- BaNaSF in P4/nmm: HSE06 cell length a 4.309 angstrom, c 9.735 angstrom, volumetric mass density 3.883 g cm⁻³, mean nearest-neighbour distance 2.703 angstrom, average nearest-neighbor distance around S (CN = 4) 2.766 angstrom
- RbVN2 in Fd-3m, Nb substituting for V, 6.25% Nb: HSE06 cell length a 8.243 angstrom, average nearest-neighbor distance at the 4-coordinate dopant site 1.893 angstrom, change in average atomic volume 1.451 %